DFT results

[r²SCAN+rVV10] nonpolar o-phase (Pbcn) Hf0.5Zr0.5O2 (011) film with 8 layers of metal ions and vacuum on both sides, orientation given in the axes of a 4.9 × 5.7 × 5.2 Å cell, Hf planes alternating with Zr planes, 3 H2O per surface, in-plane cell area 38 Å² (remark: not checked against measurements; sensitive to the arrangement of H): mean bond length of O bound to 2 cations (at the face with the lower vacuum level) = 1.98 Å, mean Bader charge of O bound to 2 cations (at the face with the lower vacuum level) = -1.28 e, mean bond length of O bound to 3 cations (at the face with the lower vacuum level) = 2.12 Å, mean Bader charge of O bound to 3 cations (at the face with the lower vacuum level) = -1.33 e, mean bond length of OH bound to 1 cation (at the face with the lower vacuum level) = 2.09 Å, mean Bader charge of OH bound to 1 cation (at the face with the lower vacuum level) = -0.70 e